Calculated properties

DFT-r2SCAN predicts that the (213) Fe2Co surface (P4/mmm) has an E_surf of 2.9 J m-2.

DFT-r2SCAN predicts that the (0001) CsRb2Cu3(AsO4)2 surface (R-3m) has an E_surf of 0.3 J m-2.